Calculated properties

MnAu<sub>5</sub>Ag<sub>2</sub> [I4/mmm]
functional: DFT (PBEsol)
density of states within about 0.2 eV of the Fermi energy: 0.322 states/eV per atom
degree of spin polarisation around E<sub>F</sub>: -11.18 %
maximum site-projected spin moment: 3.990 μ_B
μ<sub>orb</sub> of the most magnetic element: -0.012 μ_B
Hill shear modulus: 36.64 GPa
VRH-averaged elastic modulus E: 101.7 GPa

NiAu3In [I4mm], -2% biaxial strain in the (100) plane
functional: DFT (PBEsol)
density of states within about 0.2 eV of the Fermi energy: 0.514 states/eV per atom
ΔE vs. the undeformed cell: -0.281 meV per atom
average in-plane stress (tensile positive): 0.028 GPa

Eu<sub>3</sub>SnZnTe<sub>5</sub> [R3m], biaxial ε<sub>∥</sub> = +3%, (0001) plane
functional: DFT (r2SCAN)
remark: doubtful: the average over energy may be far from the value at the Fermi level itself, and can even change the other way
density of states within about 0.2 eV of the Fermi energy: 1.009 states/eV per atom
degree of spin polarisation around E<sub>F</sub>: 93.09 %

delta-Pd<sub>2</sub>Al<sub>3</sub> [P-3m1], [0001]–[11-20] shear strain: +1.12%
functional: N12
density of states within about 0.2 eV of the Fermi energy: 0.249 states/eV per atom
ΔE vs. the undeformed cell: 0.327 meV per atom
shear stress σ<sub>s</sub>: 0.618 GPa

TiCoNi2 [P4/mmm], +1% biaxial strain in the (001) plane
functional: DFT (PBEsol)
density of states within about 0.2 eV of the Fermi energy: 0.831 states/eV per atom
average electron speed at the Fermi level: 1.985 10⁵ m/s
degree of spin polarisation around E<sub>F</sub>: -56.13 %
maximum site-projected spin moment: 0.556 μ_B
E<sub>MAE</sub> (easy axis > 0): -0.006 meV per atom
uniaxial magnetocrystalline anisotropy constant K<sub>u</sub> (positive for easy axis): -0.085 MJ/m³

Nb<sub>4</sub>VCu<sub>5</sub> [P4/mmm]
functional: DFT (PBEsol)
density of states within about 0.2 eV of the Fermi energy: 0.911 states/eV per atom

IrAgCu<sub>2</sub>Ga<sub>4</sub> [P3m1]
functional: DFT (LDA)
density of states within about 0.2 eV of the Fermi energy: 0.229 states/eV per atom

TaNb<sub>2</sub>N<sub>3</sub> [Immm], under an applied pressure of 3 GPa
functional: WC
density of states within about 0.2 eV of the Fermi energy: 0.458 states/eV per atom